Simulation summary

We ran PBE0-D3(BJ)//ωB97X-D3(BJ) on the gas-phase ligand exchange Ir(MeCp)(chd) + AlH3 → IrH(chd) + AlH2(MeCp) (chd: 1,3-cyclohexadiene) (remark: not checked against measurements) and found that its relative enthalpy ΔH of the singlet TS in step 1 of 2 at 298 K (separated reactants as zero) is 16.0 kJ mol⁻¹. When the gas-phase reaction Hf(CH3O)(MeCp)2(CH3) + cyclo[NHSiH2NHSiH2] → Hf(NHSiH2NHSiH2OCH3)(MeCp)2(CH3) (second reactant: a molecular model of a silazane ring of two Si; surface modeled: silicon nitride) is calculated with PBE0-D3(BJ)//ωB97X-D3(BJ) (remark: not checked against measurements; a structure keeps a stray imaginary mode), the relative enthalpy ΔH of the singlet TS in step 2 of 2 at 298 K (separated reactants as zero) is -63.0 kJ mol⁻¹. We ran ωB97M-V//ωB97X-D3(BJ) on the metathesis reaction MoF6 + BCl3 → MoClF5 + BCl2F in the gas phase (remark: not checked against measurements) and found that its relative enthalpy ΔH of the singlet TS in step 1 of 2 at 298 K (separated reactants as zero) is 62.6 kJ mol⁻¹. When the gas-phase reaction RuCp2 + SiF(OSiH3)3 → RuCpF + Si(OSiH3)3(cyclo[CHCHCHCHCH]) (second reactant: a molecular model of a fluoride; surface modeled: silica) is calculated with PBE0-D3(BJ)//ωB97X-D3(BJ) (remark: not checked against measurements), the relative enthalpy ΔH of the singlet TS in step 2 of 2 at 298 K (separated reactants as zero) is 228.9 kJ mol⁻¹. When the gas-phase silylation Rh(CH2CHCH2)(CO)2 + Si2H6 → Rh(SiH3)(CO)2 + SiH3CH2CHCH2 is calculated with PW6B95-D3(BJ)//ωB97X-D3(BJ) (remark: not checked against measurements), the relative enthalpy ΔH of the singlet TS in step 2 of 2 at 298 K (separated reactants as zero) is 22.2 kJ mol⁻¹. We ran r2SCAN-D4//ωB97X-D3(BJ) on the gas-phase oxidative addition Ru(CH2CHCH2)2 + SiH2Cl2 → RuH(CH2CHCH2)2(SiHCl2) (remark: the same calculation in ωB97M-V missed its lab check on activation energies) and found that its relative enthalpy ΔH of the singlet TS in step 2 of 2 at 298 K (separated reactants as zero) is -159.5 kJ mol⁻¹. When gas-phase Si2H6 activation by Co(CO)2(NO) through oxidative addition to yield Co(SiH3)2(CO)2(NO) is calculated with r2SCAN-D4//ωB97X-D3(BJ) (remark: the same calculation in ωB97M-V missed its lab check on activation energies; spin-contaminated), the relative enthalpy ΔH of the singlet TS in step 2 of 2 at 298 K (separated reactants as zero) is -54.8 kJ mol⁻¹. We ran ωB97M-V//ωB97X-D3(BJ) on the gas-phase reaction MoO2Br2 + N2H4 → MoO2(NH2NH)Br + HBr (remark: this method missed its lab check on activation energies) and found that its relative enthalpy ΔH of the singlet TS in step 1 of 2 at 298 K (separated reactants as zero) is 3.2 kJ mol⁻¹. When the gas-phase ligand exchange Co(acac)2 + BH3 → CoH(acac) + BH2OC(CH3)(CHC(CH3)(O)) (acac: acetylacetonate) is calculated with r2SCAN-D4//ωB97X-D3(BJ) (remark: not checked against measurements), the transition-state enthalpy at 298 K (relative to the separated reactants, quartet path, step 1 of 2) is -85.1 kJ/mol. When the gas-phase protolysis Pt(MeCp)(CH3)3 + HCl → Pt(MeCp)(CH3)2Cl + CH4 is calculated with PBE0-D3(BJ)//ωB97X-D3(BJ) (remark: the same calculation in ωB97M-V missed its lab check on activation energies), the relative enthalpy ΔH of the singlet TS in step 2 of 2 at 298 K (separated reactants as zero) is 104.2 kJ mol⁻¹. We ran ωB97M-V//ωB97X-D3(BJ) on the gas-phase ligand exchange Ir(acac)(CO)2 + Si2H6 → IrH(CO)2 + CH3C(O)CHC(CH3)OSiH2SiH3 (acac: acetylacetonate) (remark: not checked against measurements) and found that its relative enthalpy ΔH of the singlet TS in step 1 of 2 at 298 K (separated reactants as zero) is 63.8 kJ mol⁻¹. When the metathesis reaction Rh(CH2CHCH2)3 + AlI3 → Rh(CH2CHCH2)2I + Al(CH2CHCH2)I2 in the gas phase is calculated with PBE0-D3(BJ)//ωB97X-D3(BJ) (remark: not checked against measurements), the relative enthalpy ΔH of the singlet TS in step 1 of 2 at 298 K (separated reactants as zero) is -47.2 kJ mol⁻¹. We ran ωB97M-V//ωB97X-D3(BJ) (ωB97X-V for some structures) on the gas-phase oxidative addition Ru(PhEt) + H2 → RuH2(PhEt) (PhEt: ethylbenzene) (remark: this method missed its lab check on activation energies; DFT didn't confirm the whole path) and found that its enthalpy of the transition state at 298 K relative to the separated reactants for step 2 of 2 on the triplet pathway is -61.4 kJ mol⁻¹. We ran PBE0-D3(BJ)//ωB97X-D3(BJ) on the gas-phase abstraction RhCl3 + CH3 → RhCl2 + CH3Cl (remark: the same calculation in ωB97M-V missed its lab check on activation energies; a ground state's spin is unsure) and found that its transition-state enthalpy at 298 K (relative to the separated reactants, doublet path, step 1 of 2) is -83.8 kJ/mol. When the gas-phase ligand exchange MoH2Cp2 + AlH3 → MoH3Cp + AlH2Cp is calculated with ωB97M-V//ωB97X-D3(BJ) (remark: not checked against measurements), the relative enthalpy ΔH of the singlet TS in step 2 of 2 at 298 K (separated reactants as zero) is 22.6 kJ mol⁻¹. We ran PW6B95-D3(BJ)//ωB97X-D3(BJ) on the gas-phase reaction SiH3N(CH3)2 + HI → SiH3I + HN(CH3)2 (remark: the same calculation in ωB97M-V missed its lab check on activation energies) and found that its relative enthalpy ΔH of the singlet TS in step 2 of 2 at 298 K (separated reactants as zero) is -23.0 kJ mol⁻¹. When the oxygen-transfer redox reaction PtCl2(CO)(g) + N2O(g) → PtOCl2(CO)(g) + N2(g) is calculated with CCSD(T)//ωB97X-D3(BJ) (remark: the same calculation in ωB97M-V missed its lab check on activation energies; a large T1 diagnostic; strong spin-orbit coupling is left out; its basis overbinds saddles with such heavy atoms, so the barrier is probably too low), the enthalpy of the transition state at 298 K relative to the separated reactants for step 1 of 2 on the triplet pathway is 213.2 kJ mol⁻¹. We ran ωB97M-V//ωB97X-D3(BJ) on the gas-phase ligand exchange Pt(CH2CHCH2)2 + SiH2Cl2 → Pt(CH2CHCH2)Cl + SiH2ClCH2CHCH2 (remark: not checked against measurements) and found that its relative enthalpy ΔH of the singlet TS in step 2 of 2 at 298 K (separated reactants as zero) is 80.5 kJ mol⁻¹. We ran PW6B95-D3(BJ)//ωB97X-D3(BJ) on the gas-phase oxygen transfer Ru(dmbd)(CO)2 + N2O → RuO(dmbd)(CO)2 + N2 (dmbd: 2,3-dimethylbutadiene) (remark: the same calculation in ωB97M-V missed its lab check on activation energies; spin-contaminated; part of the path wasn't followed, so the barrier may be higher) and found that its ΔH‡(298 K) from separated reactants on the singlet surface is 94.1 kJ mol⁻¹. When the gas-phase reaction HN(CH3)2 + Si(OCH3)(OSiH3)3 → CH3OH + Si(OSiH3)3(N(CH3)2) (second reactant: a molecular model of a methoxy group; surface modeled: silica) is calculated with ωB97M-V//ωB97X-D3(BJ) (remark: not checked against measurements), the relative enthalpy ΔH of the singlet TS in step 2 of 2 at 298 K (separated reactants as zero) is 62.5 kJ mol⁻¹. We ran r2SCAN-D4//ωB97X-D3(BJ) on the gas-phase ligand exchange Cu(Me-amd) + BH3 → CuH + BH2N(C(CH3)(NCH3))(CH3) (Me-amd: N,N'-dimethylacetamidinate) (remark: not checked against measurements) and found that its relative enthalpy ΔH of the singlet TS in step 2 of 2 at 298 K (separated reactants as zero) is -267.5 kJ mol⁻¹. When the gas-phase silylation PtCl2(CO)2 + Si2H6 → Pt(SiH3)Cl(CO)2 + SiH3Cl is calculated with ωB97M-V//ωB97X-D3(BJ) (remark: not checked against measurements; a far lower saddle may exist), the relative enthalpy ΔH of the singlet TS in step 2 of 2 at 298 K (separated reactants as zero) is 10.3 kJ mol⁻¹. We ran PW6B95-D3(BJ)//ωB97X-D3(BJ) on the insertion reaction Al(CH3)2Cl + SiH2 → Al(SiH2Cl)(CH3)2 in the gas phase (remark: the same calculation in ωB97M-V missed its lab check on activation energies) and found that its relative enthalpy ΔH of the singlet TS in step 2 of 2 at 298 K (separated reactants as zero) is -150.6 kJ mol⁻¹. When the gas-phase protolysis NbI5 + N2H4 → Nb(NH2NH)I4 + HI is calculated with ωB97M-V//ωB97X-D3(BJ) (remark: this method missed its lab check on activation energies), the relative enthalpy ΔH of the singlet TS in step 2 of 2 at 298 K (separated reactants as zero) is -52.9 kJ mol⁻¹. We ran PBE0-D3(BJ)//ωB97X-D3(BJ) on gas-phase SiH2Cl2 activation by RhCl(PF3) through oxidative addition to yield RhH(SiHCl2)Cl(PF3) (remark: the same calculation in ωB97M-V missed its lab check on activation energies; a lower saddle may exist; one step's saddle wasn't found in DFT) and found that its enthalpy of the transition state at 298 K relative to the separated reactants for step 2 of 2 on the triplet pathway is 23.4 kJ mol⁻¹. When the metathesis reaction RuCl2(CO)3 + BH3 → RuHCl(CO)3 + BH2Cl in the gas phase is calculated with PW6B95-D3(BJ)//ωB97X-D3(BJ) (remark: not checked against measurements), the relative enthalpy ΔH of the singlet TS in step 2 of 2 at 298 K (separated reactants as zero) is -99.9 kJ mol⁻¹. When the gas-phase ligand exchange Ir(acac)(CO)2 + Al(CH3)2Cl → IrCl(CO)2 + Al(acac)(CH3)2 (acac: acetylacetonate) is calculated with ωB97M-V//ωB97X-D3(BJ) (remark: not checked against measurements), the relative enthalpy ΔH of the singlet TS in step 2 of 2 at 298 K (separated reactants as zero) is -82.4 kJ mol⁻¹. When the gas-phase ligand exchange CoCp2 + AlH3 → CoHCp + AlH2Cp is calculated with PW6B95-D3(BJ)//ωB97X-D3(BJ) (remark: not checked against measurements; one step's saddle wasn't found in DFT), the transition-state enthalpy at 298 K (relative to the separated reactants, doublet path, step 1 of 2) is 20.0 kJ/mol. When the metathesis reaction NbBr5 + Al(C2H5)3 → Nb(C2H5)Br4 + Al(C2H5)2Br in the gas phase is calculated with PBE0-D3(BJ)//ωB97X-D3(BJ) (remark: not checked against measurements), the relative enthalpy ΔH of the singlet TS in step 2 of 2 at 298 K (separated reactants as zero) is -67.2 kJ mol⁻¹. We ran r2SCAN-D4//ωB97X-D3(BJ) on the gas-phase silylation IrCp(CO)2 + SiH4 → Ir(SiH3)(CO)2 + CpH (remark: not checked against measurements; a lower saddle may exist) and found that its relative enthalpy ΔH of the singlet TS in step 1 of 2 at 298 K (separated reactants as zero) is 107.5 kJ mol⁻¹. When the gas-phase addition MoOCl4 + BCl3 → Mo(BCl2O)Cl5 is calculated with ωB97M-V//ωB97X-D3(BJ) (remark: not checked against measurements), the relative enthalpy ΔH of the singlet TS in step 2 of 2 at 298 K (separated reactants as zero) is 54.0 kJ mol⁻¹. We ran PBE0-D3(BJ)//ωB97X-D3(BJ) on the gas-phase ligand exchange Ru(EtCp)2 + Al(CH3)3 → Ru(EtCp)(CH3) + Al(EtCp)(CH3)2 (remark: not checked against measurements) and found that its relative enthalpy ΔH of the singlet TS in step 1 of 2 at 298 K (separated reactants as zero) is 133.2 kJ mol⁻¹.